Simulation summary

Formula & Case & Theory & Remark & Result \\
\hline
CH4 adsorbate on OCH3-modified α-cristobalite SiO2(101) (OCH3: 4.9 nm⁻²) & molecular adsorption, coverage 0.61 nm⁻² & r2SCAN+rVV10 & not checked against measurements & E_ads (negative for stable adsorption) -0.14 eV \\
bare Rh(111) & C atom (bonded to 3 C, and to Rh of the surface) of intact adsorbed Pt(MeCp)Me3, coverage 1.01 per nm² & r2SCAN ΔSCF on r2SCAN+rVV10 geometries & not checked against measurements; partly dissociated, with a bond stretched by over 18% & core-level C 1s binding-energy shift (relative to C bonded to 3 C and Pt in gaseous Pt(MeCp)Me3, after adding the adsorbate-free surface's work function) -1.82 eV; initial-state part of the C 1s shift (relative to C bonded to 3 C and Pt in gaseous Pt(MeCp)Me3, after adding the adsorbate-free surface's work function) 0.77 eV; final-state (screening) part of the C 1s shift (relative to C bonded to 3 C and Pt in gaseous Pt(MeCp)Me3, after adding the adsorbate-free surface's work function) -2.59 eV \\